Calculated properties

Compound & Symmetry & Method & V/N [Å³/atom] \\
\hline
Al8 Li1 Ni4 & I4/mmm & r2SCAN+rVV10 & 14 \\